{"compound": "Cs2AgWBr6", "space_group": "Fm-3m, No. 225", "method": "r2SCAN+rVV10", "enthalpy of formation [eV atom⁻¹]": -1.12}
{"compound": "NaCl-type ThP", "method": "r²SCAN", "mass density [g/cm³]": 8.64, "formation energy ΔE_cp relative to the most competing phases [meV/atom]": -310, "E_coh [eV atom⁻¹]": 6.40, "total density of states (TDOS) at E_F [per eV per atom]": 0.60, "measured": "density 8.81 g/cm³ (NaCl type, 298 K, P-deficient), cohesive energy 1270 kJ/mol, or 6.581 eV per atom (heats of formation)"}
{"compound": "Sc2CF2", "space_group": "R-3m, No. 166", "method": "DD-r2SCANH", "calculated band gap [eV]": 2.17}
{"compound": "Mg3MnO4", "space_group": "R-3m, No. 166", "system": "double counting: following, kelvin: 600", "method": "PBEsol+DMFT at 600 K, paramagnetic", "paramagnetic bandgap E_g calculated with DMFT [eV]": 4.8, "DMFT long-time local moment along one axis in the paramagnetic state, maximum over sites [Bohr magnetons]": 4.8, "max. local √⟨m_z²⟩ (DMFT) [Bohr magnetons]": 4.86}
{"compound": "RbNaGeF6", "space_group": "F-43m, No. 216", "method": "r2SCAN+rVV10", "volume [Å3/atom]": 15.2}
{"compound": "CsCuCrSe3", "space_group": "Cmcm, No. 63", "method": "GGA-PBE", "magnetic moment [μB/atom]": 0.39}
{"compound": "Rb4N5(N3)I2", "space_group": "Pmm2, No. 25", "method": "r2SCAN+rVV10", "mass density [g/cm³]": 3.29, "formation energy ΔE_cp relative to the most competing phases [meV/atom]": 106, "E_coh [eV atom⁻¹]": 3.72}
{"compound": "CuNb3Se6", "space_group": "P-62m, No. 189", "method": "r2SCAN+rVV10", "enthalpy of formation [eV atom⁻¹]": -0.84}